DFT results

Formula, Space group, System, Theory, EA [eV]
trigonal CdZn₂Se₂Te, P3m1, "(112̄0) face, 6.3 Å thick", HSE06 hybrid DFT, 3.5
rhombohedral CdHgS₂, R3̄m, "(101̄0) face, 7.1 Å thick", PBEsol+D3(BJ), 4.8
Cd5Se2Te3, Imm2, "(100) surface, 9.0 Å film", r2SCAN+D4, 3.9
monoclinic LiTlHgTe₂, C2/m, "(001) face, 9.1 Å thick", DFT (PBEsol), 3.6
rhombohedral Cs₄KH₅, R3̄m, "(112̄0) face, 8.6 Å thick", HSE06 hybrid DFT, 0.7
CdInSbS, R3m, "(11-20) surface, 6.6 Å film", HSEsol, 3.8
Y₂Ge₃N₄O₃, -, "thin film exposing the (100) face, around 8 Å in thickness, indices relative to the ordered structure's axes, outermost N exchanged for As", DFT-LDA, 5.1
rhombohedral ZnNbF₆, R3̄, "(112̄0) face, 10.5 Å thick", MVS, 4.0
monoclinic Mg₂Cd₂STe₃, Cm, "(010) face, 11.1 Å thick", r2SCAN meta-GGA, 3.5
monoclinic InGa₃Al₂N₆, C2, "(100) face, 4.8 Å thick", r2SCAN meta-GGA, 4.2
orthorhombic NiMoO₄, Cmcm, "(110) face, 14.1 Å thick", HSE06 hybrid DFT, 3.3
BaCaAsF, -, "(101) film, about 8 Å thick (on the ordered crystal's own axes), with Cd for the outermost Ca", r2SCAN meta-GGA, 2.6